compound  case  method  remark  E_ads − E_ads(clean surface), positive if weaker [eV]
Si2H6 adsorbed on Si-terminated C54-TiSi2(111) precovered with 8.8 Si per nm²  1.36 nm² cell  rev-vdW-DF2  this method missed its lab check on clean surfaces; an adsorbed state may be short-lived; it binds differently on the clean surface  0.21
Ru(CH2C(CH)CH2)(CO)3 adsorbed on Ru(0001) precovered with 12.6 O per nm²  cell cross-section 1.59 nm^2  RPBE//rev-vdW-DF2  the same calculation in rev-vdW-DF2 missed its lab check on clean surfaces; a ligand is bound by another atom than usual  4.39